Sc at the Σ9 (221)[1-10] symmetric tilt grain boundary in fcc Cu (1.3 solute atoms per nm²) was studied in DFT (r2SCAN) (remark: this method missed its lab check), where its ΔE_seg of the lowest-energy segregation site vs. the most stable bulk Cu site (negative = favourable) equals -0.62 eV.